Simulation summary

| Crystal | Symmetry | System | Method | Remark | Result | experiment |
|---|---|---|---|---|---|---|
| ScSbSe<sub>2</sub>Te | R3m | free-standing 2D crystal, 2 layers thick | LAK | doubtful | electron affinity 3.55 eV | - |
| rutile germanium oxide | P4<sub>2</sub>/mnm | (100) face, 4.4 Å thick layer | DFT (PBEsol) | - | electron affinity 6.05 eV | - |
| ferroelectric lithium metatantalate | - | (11-20) face, 7.7 Å thick layer | PBE0@PBE | - | calculated band gap E<sub>g</sub> 5.64 eV | bulk LiTaO3 (R3c): band gap 4.8 eV |
| ordered In<sub>0.5</sub>Ga<sub>0.5</sub>Te | R-3m | (11-20) face, 4.2 Å thick layer | PW91 | - | ionization energy 5.19 eV | - |